At the DFT (LDA) level, PbSnSb2 (space group P-6m2) shows a lattice constant a of 5.148 Å, a lattice constant c of 6.076 Å, a density of 6.782 g/cm³ and a mean distance to the nearest neighbour of 2.972 Å.
According to PET-OMat-S (machine-learned potential), In3P2As (space group Imm2) (uniaxial strain ε = +3% along [100]) has an energy relative to the unstrained cell of 5.662 meV/atom and a uniaxial stress, positive in tension of 2.206 GPa.
According to revPBE+D3, GaAl5PAs5 (space group P3m1) (under biaxial strain of -2.25% in the (0001) plane) has a density of states within about 0.4 eV of the Fermi level of 0.288 states/eV per atom.
According to SCAN, BaBiS2Br (space group I4mm) has a calculated band gap of 0.00 eV.
According to DFT (LDA), CrTiCN (space group Cm) (remark: doubtful: it includes the strain energy of another functional's geometry) has an energy of formation of -0.91 eV/atom.
At the r2SCANh level, cubic trilithium bismuthide shows a calculated smallest direct gap of 1.988 eV.
At the CHGNet 0.3.0 (machine-learned potential) level, HfVO4 (space group P21) (remark: doubtful: it relaxed to a cell whose proportions differ from the given one's by over 8%) shows a shear modulus (Hill average) of 57.44 GPa, a Young's modulus (Hill average) of 153.9 GPa, a Poisson's ratio (Hill average) of 0.340, a longitudinal speed of sound in a polycrystal of 5.766 km/s, a transverse speed of sound in a polycrystal of 2.841 km/s and an elastic Debye temperature of 421.8 K.
According to DFT-PBEsol, InGaAlN3 (space group P3m1) (at 1.5 GPa) has a calculated smallest direct gap of 0.782 eV.
At the rSCAN level, VTaC2 (space group R-3m) shows a calculated band gap of 0.00 eV.
According to DFT-PBEsol, InGaNAs (space group P3m1) (under biaxial strain of +1.6% in the (0001) plane) has a strain normal to the (0001) plane of -1.289 %.
At the PET-OMat-S (machine-learned potential) level, ordered Ga0.5Al0.5As0.5Sb0.5 (space group R3m) shows a lowest optical phonon at the zone centre (negative if imaginary) of 38.19 cm⁻¹.
According to SevenNet-l3i5 (machine-learned potential), wurtzite Si0.5Ge0.5 has a bulk modulus of 72 GPa.
According to HSE06@PBE, Si2CN4 (space group Aea2) has a calculated band gap of 5.75 eV.
According to DFT-PBE, ordered PbHf0.5Zr0.5O3 (space group P4/mmm) has a volume of 14.5 Å³/atom.
At the DFT-PBEsol level, ordered LiCl0.75Br0.25 (space group C2/m) (under biaxial strain of -1.5% in the (001) plane) shows a longest distance from Br to its first shell of neighbours of 2.651 Å and a strain normal to the (001) plane of 0.996 %.
According to PET-MAD-S 1.6 (machine-learned potential), In2Al3BN6 (space group Cm) has a volume of 11.2 Å³/atom.